Computed values

a-SiO2 (1 OH per 6 Si, Si36O75H6 supercell), reaction Si-O + HCl → Si-Cl + H-O of one molecule with one Si-O bond, product state for one 1.61 Å Si–O bond chosen for a low-energy transition state, attacked Si bonded to 4 O, leaving O bonded to 2 Si with a bond angle of 140° by r²SCAN+rVV10 (remark: the glass is a bond-switching model) => leaving-group distance d(Si–O_lg) at the attacked Si 3.30 angstrom, Si–Cl distance (attacked atom to the molecule's Cl) 2.03 angstrom, Cl–H distance (Cl from the molecule, H the transferred atom) 2.62 angstrom, leaving O–transferred H separation 0.97 angstrom
SiO2 in the amorphous state, reaction Si-O + NH3 → Si-NH2 + H-O of one molecule with one Si-O bond, one site picked for a low TS, d(Si–O) = 1.63 Å, CN(attacked Si) = 4 O, CN(leaving O) = 2 Si, θ(Si–O–Si) = 143°, pre-reactive complex by r²SCAN+rVV10 (remark: a learned potential made the glass; other bonds change too) => leaving-group distance d(Si–O_lg) at the attacked Si 1.63 angstrom, Si–N distance (attacked atom to the molecule's N) 4.97 angstrom, N–H distance (N from the molecule, H the transferred atom) 1.02 angstrom, leaving O–transferred H separation 3.47 angstrom
organosilicate glass (SiCOH) with 25% of its bridges as Si-CH2-Si (Si32C16O48H32 model), reaction Si-O + H2 → Si-H + H-O of one molecule with one Si-O bond, pre-reaction complex at a representative 1.63 Å Si–O bond, attacked Si coordinated by 4 O, leaving O by 2 Si at 144° to that bond by r²SCAN+rVV10 (remark: the glass is a bond-switching model) => leaving-group distance d(Si–O_lg) at the attacked Si 1.62 angstrom, Si···H separation of the attacked centre and the guest molecule's attacking atom 3.99 angstrom, H(attacking)–H(transferred) distance 0.75 angstrom, leaving O–transferred H separation 2.97 angstrom
organosilicate glass (SiCOH) with two methyl groups to three Si (modelled as Si27C18O45H54), reaction Si-O + HCl → Si-Cl + H-O of one molecule with one Si-O bond, at one 1.62 Å bond picked as typical, with the attacked Si bonded to 4 O, and the leaving O to 2 Si at an angle of 139° to the bond, at the transition state by r²SCAN+rVV10 (remark: the glass is a bond-switching model) => leaving-group distance d(Si–O_lg) at the attacked Si 1.82 angstrom, Si–Cl distance (attacked atom to the molecule's Cl) 2.52 angstrom, Cl–H distance (Cl from the molecule, H the transferred atom) 1.85 angstrom, leaving O–transferred H separation 1.02 angstrom